DFT results

Formula & Symmetry & System & Functional & Remark & Result \\
\hline
Rh$_{3}$WMg$_{2}$ & P4/mmm, tetragonal & point defect Pb$_\text{Mg}$, substitution level 1/8 & r2SCAN+SOC & - & DOS within ~0.4 eV of E$_{F}$ 0.547 states/eV per atom \\
GaCuPt$_{2}$Sr & I$\bar{4}$m2, tetragonal & - & PBEsol & - & DOS within ~0.2 eV of E$_{F}$ 0.431 states/eV per atom \\
Co$_{3}$FeMg$_{2}$ & R$\bar{3}$m, rhombohedral & point defect Zn$_\text{Co}$, substitution level 1/12 & HSE06 & doubtful: the cell isn't fully relaxed & DOS within ~0.4 eV of E$_{F}$ 0.309 states/eV per atom; degree of spin polarisation around E$_{F}$ -9.37 %; net spin magnetization integrated over the cell 32.21 Bohr magnetons; maximum local spin moment 3.227 Bohr magnetons \\
Ba2Nb5O9 & P4/mmm & Na substituting for Ba, 1 in 4 & MS-PBEl & doubtful: it includes the strain energy of another functional's geometry & substitutional energy 1.86 eV \\
VOF & P4$_{1}$2$_{1}$2, tetragonal & (001) surface, slab thickness = 12.1 Å & r2SCAN+D3(BJ) & - & maximum local spin moment 1.745 Bohr magnetons \\
La$_{2}$MgSi$_{2}$ & P4/mbm, tetragonal & point defect Ba$_\text{La}$, substitution level 1/12 & PBEsol & - & unit-cell edge length a 7.452 angstrom; length of lattice vector c 4.475 angstrom; average distance from the dopant site to its 15 nearest neighbors 3.547 angstrom; ΔV$_{atom}$/V$_{atom}$ 1.432 % \\
Nb$_{2}$BAs & P6$_{3}$/mmc, hexagonal & - & HSE06 & - & DOS within ~0.4 eV of E$_{F}$ 0.232 states/eV per atom \\
ScLaP & I4/mmm, tetragonal & - & PBEsol & - & elastic constant C$_{33}$ 121.1 GPa; elastic constant C$_{44}$ 22.77 GPa; Hill-averaged Poisson ratio 0.322 \\